{"formula": "monoclinic zirconium dioxide", "case": "nearest-neighbor F_O–Ge_Zr pair, charge 0, spin 1/2, on the O site with 3 Zr at a mean 2.09 Å, about C1 symmetry, nucleus: O with 3 Zr at 2.12 to 2.24 Å and 1 Ge at 2.23 Å, 2.23 Å from the atom with the most spin", "xc": "HSE06", "remark": "this charge is never the stable one", "a_iso(¹⁷O) [MHz]": -85.0, "¹⁷O anisotropic HFCC A_aniso (A∥ = A_iso + 2A_aniso) [MHz]": -15.0, "eQV_zz/h at the ¹⁷O nucleus [MHz]": -1.68, "asymmetry parameter of the electric-field-gradient (EFG) tensor": 0.51, "net unpaired spin inside the atomic Voronoi polyhedron [electrons]": 0.102, "integrated s spin density inside the atomic PAW sphere [electrons]": 0.010}
{"formula": "clean AlAs (110)", "case": "neutral O atom on As's site, 1.36 nm² cell", "xc": "r2SCAN+rVV10", "remark": "includes a rearrangement of the surface", "Bader charge of the O atom in the top atomic layer [e]": -1.86, "Bader atomic charge of O in the fourth atomic layer from the surface [e]": -1.82}
{"formula": "reaction Ru(CH2CHCHCH2)(PhEt)* → Ru(CH2CHCHCH)(PhEt)* + H* on Ru(0001) precovered with 1.3 PhEt per nm²", "case": "1.59 nm² cell, PhEt: ethylbenzene", "xc": "optB88-vdW//rev-vdW-DF2", "remark": "the same calculation in rev-vdW-DF2 missed its lab check on clean surfaces' barriers; an adsorbate's ring lies on the surface, and has nearly left its metal", "barrier height from the adsorbed reactant to the transition state [eV]": 0.53}
{"formula": "decomposition of adsorbed MoCl5 to adsorbed MoCl4 and adsorbed Cl on silicon-terminated Mo3Si(110) with 8.9 preadsorbed silicon atoms per square nanometer", "case": "1.35 nm² cell", "xc": "r2SCAN+rVV10//rev-vdW-DF2", "remark": "the same calculation in rev-vdW-DF2 missed its lab check on clean surfaces' barriers; further bonds break past the saddle", "reverse barrier referenced to the products adsorbed separately [eV]": 1.14, "saddle-point energy with respect to the gaseous reactant [eV]": -2.59, "TS energy shift, covered minus clean surface, gas-referenced [eV]": 0.95}
{"formula": "additional Br atom in a-Ru50Ta50", "case": "in one cell, at the most stable site, with nearby atoms Ru 2.43, Ru 2.49, Ta 2.50, Ru 2.63, Ta 2.65, Ta 2.72, Ta 3.20 Å away, without zero-point energy", "xc": "r2SCAN", "remark": "not checked against measurements; a most stable site has a host atom moved to another place, and a lower one may have been missed; a learned potential made the glass", "energy of solution per solute atom at the most favorable site with respect to gas-phase Br2 [eV]": 1.58}
{"formula": "pristine (001) facet of C54-type TiSi2", "case": "surface Ti atom (bonded to 8 Si, and to 5 C of the adsorbate; 0.4 Å above the adsorbate-free surface's top heavy atom) beside intact adsorbed HfCp(NMe2)3, coverage 0.64 per nm²", "xc": "r2SCAN on r2SCAN+rVV10 geometries", "remark": "the thin slab distorts; the surface is metastable, as it has a lower form; partly dissociated, with a bond stretched by over 18%; at best metastable, as a reacted form is lower", "net Bader charge of the titanium atom in the ground state [e]": 1.38, "net Bader charge of the core-ionized titanium atom, core-hole charge included [e]": 0.98}
{"formula": "zinc blende SiGe", "sg": "No. 216", "case": "Ni_Si defect, an ordered alloy, charge -1, spin 1/2, about Cs symmetry, nucleus: Si with 4 Ge at 2.40 to 2.43 Å, 3.96 Å from the atom with the most spin, mean of 2 alike", "xc": "PBEsol on HSE06 geometries", "remark": "not the lowest state that a search found; not HSE06's ground state; the isotropic part lacks core polarization", "isotropic ²⁹Si hyperfine parameter A_iso [MHz]": 1.72, "axial component b of the ²⁹Si hyperfine tensor (A∥ = a + 2b) [MHz]": 0.36}
{"formula": "SiH3N(CH3)2 on Si-terminated CoSi2(111) with 5.4 Co atoms per nm² preadsorbed", "case": "1.12 nm² cell", "xc": "optB88-vdW//rev-vdW-DF2", "remark": "the same calculation in rev-vdW-DF2 missed its lab check on clean surfaces; an adsorbed state may be short-lived; it may split as it lands", "binding energy to the surface (negative if bound) [eV]": -2.85}
{"formula": "the reaction SiHOC(CH3)(CHC(CH3)(O))* → SiOC(CH3)(CHC(CH3)(O))* + H* on Ir(100)", "xc": "r2SCAN+rVV10//rev-vdW-DF2", "remark": "not checked against measurements", "energy change of the surface reaction, each species adsorbed on its own [eV]": -0.51}
{"formula": "TDMAHf on a bare silver (111) surface", "case": "coverage 0.87 per nm², intact", "xc": "rev-vdW-DF2", "closest bonding distance of adsorbate Hf to surface Ag [Å]": 3.37}
{"formula": "homogeneous gas reaction in which Ir(CH3)3F3 and Al(CH3)3 swap ligands to yield Ir(CH3)4F2 and Al(CH3)2F", "xc": "PBE0-D3(BJ)//ωB97X-D3(BJ)", "remark": "not checked against measurements; strong spin-orbit coupling is left out", "enthalpy of reaction at 298 K [kJ mol⁻¹]": -155.7}
{"formula": "low-cristobalite SiO2(101) (single-silanol coverage: 4.9 nm⁻²)", "case": "band of the O-H stretch of OH bonded to Hf and Si (one mode per cell) at the reacting site after the step O-HfCl2(OH)* + H2O → O-HfCl(OH)2* + HCl (earlier: HfCl4 binds at O-H and loses Cl as HCl, then H2O replaces the grafted group's Cl with OH, releasing HCl), 1.6 nm² cell", "xc": "r2SCAN+rVV10", "remark": "the product may have lower forms", "mean bond length ⟨r⟩ of the stretching bonds [Å]": 0.968, "Cartesian force constant of the bonded pair projected onto the bond axis [eV/Å²]": 46.7}